Simulation summary

compound  space group  case  functional  remark  result
lutetium gallium nitride LuGa$_2$N$_3$  #44  -  PBEsol  -  calculated band gap 1.7 eV
wurtzite magnesium selenide  #186  under biaxial strain of +2% in the (0001) plane  r²SCAN  -  energy relative to the unstrained cell 5.349 meV/atom; mean in-plane stress, positive in tension 1.591 GPa
CaAl2S4  R-3m  -  HSE06+D3(BJ)  -  lowest optical phonon at the zone centre (negative if imaginary) 59.57 cm⁻¹
ReFeCo  P3m1  -  LDA  -  net magnetic moment 0.7 μB/atom
intermetallic BaIn$_5$  #191  -  LDA  -  volume 27 Å³/atom
Rb$_2$Ca$_2$SbBi  #99  -  SCAN  -  volume 42 Å³/atom
NbO (niobium monoxide)  #221  under uniaxial strain of -0.5% in the [111] direction  PBEsol+DMFT  -  largest lasting moment of a d shell in the paramagnet 0.119 μB; largest instantaneous moment of a d shell 1.581 μB; mass enhancement of the quasiparticles 1.131
Sc$_6$Se$_5$S  #189  -  r2SCAN+rVV10  doubtful: it includes the strain energy of another functional's geometry  energy of mixing from ScS and ScSe in the P63/mmc structure 5.136 meV/atom